Computed values

We ran PET-OMat-S (machine-learned potential) on ZnGa2HfN4 (space group I-42m) and found that its stiffness matrix element C44 is 81.71 GPa, its Voigt-Reuss-Hill Poisson ratio ν_VRH is 0.311, its speed of sound (longitudinal, polycrystalline) is 5.787 km/s, its transverse elastic wave velocity in the polycrystal is 3.032 km/s and its Debye temperature ΘD from the average sound velocity is 432.4 K.
We ran PET-MAD-S 1.6 (machine-learned potential) on Hg2Mg2Se3Te (space group P-4m2) (remark: without LO-TO splitting) and found that its ω_max(Γ) is 296 cm⁻¹.
We ran HSE06 on Cs2TiTeO6 (space group Fm-3m) and found that its computed band gap Eg is 1.99 eV.
When trigonal ScTi2N3 (space group P-3m1) is calculated with SOGGA, the density of states within about 0.2 eV of the Fermi energy is 0.318 states/eV per atom.
When trigonal BaSi2 (space group P-3m1) (at 0.5 GPa) is calculated with PET-OMAD-S (machine-learned potential), the Voigt–Reuss–Hill shear modulus is 34.36 GPa, the Young's modulus (Voigt–Reuss–Hill average) is 85.01 GPa, the stiffness matrix element C11 is 109.1 GPa, the stiffness matrix element C12 is 37.23 GPa, the stiffness matrix element C13 is 35.02 GPa and the stiffness matrix element C33 is 66.66 GPa.
We ran r2SCAN on rhombohedral MgTe (space group R3m) (-0.5% (0001) biaxial strain) and found that its E_strain is 0.355 meV/atom and its average in-plane normal stress (+ tensile, − compressive) is -0.338 GPa.
When orthorhombic GaAl2N3 (space group Immm) is calculated with PBEsol, the volume is 8.7 Å^3/atom.
When tetragonal Cd3SnSeTe3 (space group P4/mmm) is calculated with r2SCAN, the volumetric mass density is 6.825 g cm⁻³, the average nearest-neighbor distance is 2.907 Å, the lattice constant a is 4.306 Å, the c-axis lattice parameter is 12.04 Å and the average distance from the Cd site to its 6 nearest neighbors is 3.023 Å.